DFT results

Calculations on CsRbPa2Te6 [Fm-3m] with r²SCAN+rVV10, harmonic yield a min. optical phonon freq. at Γ (DFT-r2SCAN, neg. if imag.) of -20 cm⁻¹, a r2SCAN wavenumber of the highest optical mode at Γ excluding the non-analytical term of 189 cm⁻¹, a softest cell-doubling zone-boundary phonon in r2SCAN (imaginary frequencies given as negative) of -17 cm⁻¹, a r2SCAN most negative phonon frequency (0 if no imaginary modes) of -20 cm⁻¹ and a r²SCAN maximum phonon frequency ω$_{max}$ of 201 cm⁻¹.

With r²SCAN, harmonic, we obtain for GeS2 [Fd-3m] a min. optical phonon freq. at Γ (DFT-r2SCAN, neg. if imag.) of 90 cm⁻¹, a r2SCAN wavenumber of the highest optical mode at Γ excluding the non-analytical term of 360 cm⁻¹, a softest cell-doubling zone-boundary phonon in r2SCAN (imaginary frequencies given as negative) of 56 cm⁻¹, a r2SCAN most negative phonon frequency (0 if no imaginary modes) of 0 cm⁻¹, a r²SCAN maximum phonon frequency ω$_{max}$ of 382 cm⁻¹ and a first moment of the normalized r2SCAN phonon density of states of 226 cm⁻¹.

With r²SCAN, harmonic, we obtain for Be$_{4}$SiO$_{3}$N$_{2}$ [No. 119] a min. optical phonon freq. at Γ (DFT-r2SCAN, neg. if imag.) of 252 cm⁻¹, a r2SCAN wavenumber of the highest optical mode at Γ excluding the non-analytical term of 1052 cm⁻¹, a softest cell-doubling zone-boundary phonon in r2SCAN (imaginary frequencies given as negative) of 133 cm⁻¹, a r2SCAN most negative phonon frequency (0 if no imaginary modes) of 0 cm⁻¹, a r²SCAN maximum phonon frequency ω$_{max}$ of 1100 cm⁻¹ and a first moment of the normalized r2SCAN phonon density of states of 626 cm⁻¹.

Calculations on AgSbTeS [No. 62] with r²SCAN+rVV10, harmonic yield a min. optical phonon freq. at Γ (DFT-r2SCAN, neg. if imag.) of 5 cm⁻¹, a r2SCAN wavenumber of the highest optical mode at Γ excluding the non-analytical term of 322 cm⁻¹, a softest cell-doubling zone-boundary phonon in r2SCAN (imaginary frequencies given as negative) of 5 cm⁻¹, a r2SCAN most negative phonon frequency (0 if no imaginary modes) of 0 cm⁻¹, a r²SCAN maximum phonon frequency ω$_{max}$ of 337 cm⁻¹ and a first moment of the normalized r2SCAN phonon density of states of 124 cm⁻¹.